Calculated properties

- the product complex of the gas-phase protolysis HfH2(CH3O)2 + H2 → HfH3(CH3O) + CH3OH, singlet: ωB97X-D3(BJ) entropy difference ΔS vs. free reactants (298 K, 1 bar) -121.6 J/(mol K), Σq_Hirshfeld (atoms of reactant 1) 0.02 e
- (Zn, Hf) co-doped layered hexagonal AlN with 16.7% Zn and 16.7% Hf on the cation sites, layers held flat, pinned to the wurtzite polymorph's (0001) surface mesh, biaxial in-plane strain of -2%, cation disorder from a single Al$_{32}$Zn$_8$Hf$_8$N$_{48}$ SQS: HSE06 on r2SCAN+rVV10 geometries (remark: not checked against measurements) anion-aligned VBM shift from the wurtzite film 0.43 eV, conduction-band edge referenced to that of the wurtzite film, with anion-site alignment -0.12 eV
- zinc blende AlN with Ca on 4.17% of the cation sites and Sn on 4.17% of the cation sites, stress-free, one quasi-random Al44Ca2Sn2N48 cell: DFT (LDA) (remark: not checked against measurements) energy difference from the wurtzite phase, E − E$_{wurtzite}$ 57.1 meV per formula unit
- NH$_2$- and NH-covered beta-phase Si$_3$N$_4$(0001) (6.0 and 6.0 per nm², respectively), surface N atom (bonded to H and Si, and to Si of the adsorbate; donating an H bond to N; level with the adsorbate-free surface's top heavy atom) beside the adsorbed product of the step N-SiH(NMe2)2* + N2H4 → N-SiH(NMe2)(NHNH2)* + HNMe2 (earlier: SiH(NMe2)3 binds at N-H and loses NMe2 as HNMe2), surface concentration Γ = 0.67 nm⁻²: r2SCAN on r2SCAN+rVV10 geometries (remark: the product may have lower forms) atoms-in-molecules (AIM) charge on N in the ground state -2.03 e, QTAIM charge of N in the presence of the core hole, including the hole's charge -1.59 e
- gaseous AsO2, name: arsenic dioxide: binary-encounter-Bethe (BEB) theory on G0W0 levels//ωB97X-D3(BJ) (remark: this method missed its lab check) peak value of the total electron ionisation cross-section Q$_{ion}$ 6.34 Å²
- Pca2₁ HfO$_2$ with 6.25% Ti on the cation sites, film constrained in plane to the (111) net of the polar phase, biaxially strained by -2%, own lowest-energy orientation, alloy modeled by one Hf$_{30}$Ti$_2$O$_{64}$ SQS: DFT (r2SCAN) (remark: not checked against measurements) minimum pseudocubic lattice parameter 4.984 angstrom, median of the three pseudocubic lattice parameters 5.002 angstrom, pseudocubic long-axis length 5.192 angstrom
- amorphous ternary oxide containing gallium and zinc in a mole ratio of 1 to 1, Zn atom (neighbours O at 1.92, 1.95, 2.02 and 2.11 Å; nearest metal Ga at 2.83 Å; 3.29 Å from the defect) at an O vacancy (charge +2; the missing O was bonded to 3 Ga; nearest metals Ga at 1.8 Å, Ga at 1.8 Å, Ga at 2.3 Å, Zn at 3.3 Å and Zn at 3.4 Å): LAK ΔSCF on r2SCAN geometries (remark: not checked against measurements; a learned potential made the glass; includes a lasting rearrangement of the glass; without the cell's charged background, about 0.2 eV higher per unit of positive charge) Zn 2p core-level binding energy shift relative to the Zn average in the defect-free film 0.52 eV
- α-quartz SiO$_2$, (Li$_{i}$–C$_{Si}$) defect complex, charge 0, spin 1/2, about C1 symmetry, nucleus: Si with 4 O at 1.61 to 1.62 Å, 2.92 Å from the atom with the most spin: hybrid DFT (HSE06) (remark: the isotropic part lacks core polarization) ²⁹Si HFC A$_{xx}$ (principal value of smallest magnitude) -9.95 MHz, intermediate-magnitude principal value of the ²⁹Si hyperfine tensor -10.3 MHz, largest-magnitude principal value of the ²⁹Si hyperfine tensor -16.8 MHz
- reaction AlH2(N(CH3)3)* → AlH2* + N(CH3)3* on Al/Cu-terminated η2-CuAl(001) (axes b < c < a): RPBE//rev-vdW-DF2 (remark: this method puts whole depositions too far uphill) reaction energy relative to isolated adsorbed species, without coadsorbate interactions 0.15 eV
- amorphous ternary oxide containing indium and zinc in a mole ratio of 1 to 3, H atom (neighbours Zn at 1.64 Å (which has 3 O), Zn at 1.68 Å (3 O); nearest O at 2.48 and 2.58 Å) at interstitial H (charge -1; as H on metal; nearest metals Zn at 1.6 Å, Zn at 1.7 Å, Zn at 2.7 Å, In at 2.9 Å and Zn at 3.2 Å): LAK on r2SCAN geometries (remark: such values missed their lab check, which had only other elements; a learned potential made the glass; usually not the lowest form at this charge; includes a lasting rearrangement of the glass) electric quadrupole coupling constant C_Q of the ²H nucleus 0.055 MHz, EFG asymmetry parameter η 0.68
- baddeleyite (ZrO$_2$), (V$_{O}$–Sc$_{Zr}$) defect complex, charge 0, spin 1/2, on the O site with 3 Zr at a mean 2.09 Å, about C1 symmetry, nucleus: Sc with 6 O at 2.06 to 2.22 Å, part of the defect, 4.16 Å from the atom with the most spin: r2SCAN on HSE06 geometries (remark: transition-metal guests' couplings missed their lab check) ⁴⁵Sc isotropic hfc constant 40.7 MHz, b(⁴⁵Sc) (where A$_∥$ = a + 2b) 7.03 MHz
- the gas-phase ligand exchange SiH3Br + AlH3 → SiH4 + AlH2Br: PBE0-D3(BJ)//ωB97X-D3(BJ) (remark: not checked against measurements) enthalpy change of the reaction at 298 K -77.7 kJ mol⁻¹
- reaction HfNF$_2$* + H* → HfNF* + HF* on the Hf/N-terminated HfN(100) surface: harmonic transition-state theory on rev-vdW-DF2 (remark: this method missed its lab check on barriers; freeing the products takes more than this barrier; the path's real top is probably higher; a lower minimum lies just before the saddle; only an estimate, as no saddle converged; a reactant or product has no intact minimum) log10(k$_f$/s⁻¹) at 200 °C, per site at unit coverages -14.5, log10(k$_f$/s⁻¹) at 300 °C, per site at unit coverages -9.6, log10(k$_f$/s⁻¹) at 400 °C, per site at unit coverages -6.1
- amorphous ternary oxide containing gallium and zinc in a mole ratio of 5 to 1, O atom (bonded to 3 Ga; 2.65 Å from the defect) at an O vacancy holding one H (charge +1; as H on metal; the missing O was bonded to 3 Ga and 1 Zn; nearest metals Ga at 1.7 Å, Ga at 2.1 Å, Ga at 2.3 Å, Zn at 2.8 Å and Ga at 3.5 Å): DFT (r2SCAN) (remark: such values missed their lab check; a learned potential made the glass) NQCC C_Q for ¹⁷O 5.77 MHz, EFG asymmetry parameter η 0.31
- wurtzite GaN (P63mc), As on N's site next to Ca on Ga's site, charge +2, spin 1/2, about C1 symmetry, nucleus: Ca with 6 N at 2.17 to 2.65 Å and 2 Ga at 2.55 to 2.66 Å, part of the defect, 2.76 Å from the atom with the most spin: hybrid DFT (HSE06) (remark: the isotropic part lacks core polarization) smallest-magnitude principal value of the ⁴³Ca hyperfine tensor -3.80 MHz, ⁴³Ca principal hyperfine constant A$_2$ (middle in magnitude) -4.40 MHz, largest-magnitude principal value of the ⁴³Ca hyperfine tensor -4.83 MHz
- BeSe (#216), tensile loading in the [100] direction, uniaxial stress state: DFT (r2SCAN) (remark: past the first instability in r2SCAN) true stress in tension at 45% strain 36.2 GPa, true stress in tension at 47.5% strain 36.5 GPa, true stress in tension at 50% strain 36.7 GPa, true stress in tension at 52.5% strain 36.6 GPa, true stress in tension at 55% strain 36.4 GPa, true stress in tension at 57.5% strain 35.9 GPa
- the gas-phase ligand exchange Zr(N(CH3)2)4 + Zn(C2H5)2 → Zr(N(CH3)2)3(C2H5) + Zn(N(CH3)2)(C2H5): collision-limit rate theory on PW6B95-D3(BJ)//ωB97X-D3(BJ) (remark: not checked against measurements; no saddle was found, and the real rate may be far lower) base-10 logarithm of an upper limit to the limiting high-pressure rate constant k$_∞$ in cm³ molecule⁻¹ s⁻¹ at 100 °C -18.7, base-10 logarithm of an upper limit to the limiting high-pressure rate constant k$_∞$ in cm³ molecule⁻¹ s⁻¹ at 200 °C -16.6, base-10 logarithm of an upper limit to the limiting high-pressure rate constant k$_∞$ in cm³ molecule⁻¹ s⁻¹ at 300 °C -15.1, base-10 logarithm of an upper limit to the limiting high-pressure rate constant k$_∞$ in cm³ molecule⁻¹ s⁻¹ at 400 °C -14.1
- cubic GaAs, (Sn$_{Ga}$–Mg$_{Ga}$) defect complex, ground-state configuration in each charge state: hybrid DFT (HSE06) ΔE^f (q = 0, hydrostatic, ΔV/V$_0$ = -1.5%) 122 meV, ΔE^f (q = 0, hydrostatic, ΔV/V$_0$ = +1.5%) -118 meV, change in defect formation energy at -2% biaxial strain in the (001) plane, most favorable orientation, charge state 0 172 meV, change in defect formation energy at +2% biaxial strain in the (001) plane, most favorable orientation, charge state 0 -191 meV, E$_{form}$(ε = -1%) − E$_{form}$(ε = 0), uniaxial σ ∥ [110], q = 0, lowest-energy orientation 40 meV, E$_{form}$(ε = +1%) − E$_{form}$(ε = 0), uniaxial σ ∥ [110], q = 0, lowest-energy orientation -48 meV
- SiH2(NHtBu)2 adsorbed on bare TiN(111), ending in Ti, coverage 0.68 per nm², intact: r2SCAN+rVV10 (remark: the slab's magnetism is unchecked; the slab's magnetism is probably much exaggerated; at best metastable, as a reacted form is lower in r2SCAN+rVV10) d$_{min}$(Si_ads-Ti_surf) 2.55 angstrom, d$_{min}$(N_ads-Ti_surf) 2.25 angstrom, d$_{min}$(H_ads-Ti_surf) 1.83 angstrom, maximum change in Si–H bond length upon adsorption 0.212 angstrom, maximum change in Si–N bond length upon adsorption 0.133 angstrom, maximum change in C–N bond length upon adsorption 0.039 angstrom
- wurtzite AlN (#186), (V$_{N}$–Y$_{Al}$) defect complex, charge 0, spin 1/2, about Cs symmetry, nucleus: N with 3 Al at 1.86 to 1.87 Å and 1 Y at 2.26 Å, 2.26 Å from the atom with the most spin: hybrid DFT (HSE06) ¹⁴N Fermi contact hyperfine constant -0.40 MHz, ¹⁴N anisotropic hyperfine constant b (A∥ = a + 2b) 0.90 MHz, ¹⁴N nuclear quadrupole coupling constant -0.81 MHz, EFG asymmetry parameter η 0.12, Voronoi atomic spin population ρ 0.021 electrons, p-orbital spin population in the atom's PAW sphere 0.005 electrons
- an extra Ag atom in hydrogenated amorphous silicon nitride (SiN:H) with 20% H, charge -1, Fermi level at mid-gap, mean over cells' lowest sites: DFT (r2SCAN) (remark: not checked against measurements; the glass is a bond-switching model) incorporation energy with respect to bulk Ag 1.83 eV, solution energy relative to a free silver atom -1.05 eV
- NiSi$_2$ (#225), randomly distributed W_Ni substitutional defects, defect-to-lattice-site ratio 2.9:100, corresponding to 9% of the nickel positions: DFT-PBEsol r.m.s. atomic displacement √⟨u²⟩ relative to the lattice sites 0.13 angstrom, maximum principal strain relative to the perfect crystal at equal volume, in any cell, ±2 percentage points 1.0 %
- tetragonal SrTiO3 (I4/mcm), Mg on Ti's site next to a vacancy of O, charge +1, spin 1/2, on the O site with 4 Sr and 2 Ti at a mean 2.49 Å, about C1 symmetry, nucleus: Sr with 12 O at 2.63 to 2.93 Å, 2.89 Å from the atom with the most spin: r2SCAN on HSE06 geometries (remark: this charge is never the stable one; some of the distortion may be the host's own) Voronoi atomic spin population ρ -0.003 electrons
- Ni$_3$Al (#221), Cu3Au-type (L1_2), tensile loading in the [100] direction, zero transverse and shear stresses: DFT-PBEsol (remark: past the first instability in PBEsol) stored elastic energy at 12.5% elongation 81.6 meV/atom, stored elastic energy at 15% elongation 116.6 meV/atom, stored elastic energy at 17.5% elongation 157.0 meV/atom, stored elastic energy at 20% elongation 202.2 meV/atom, stored elastic energy at 22.5% elongation 251.7 meV/atom, stored elastic energy at 25% elongation 304.7 meV/atom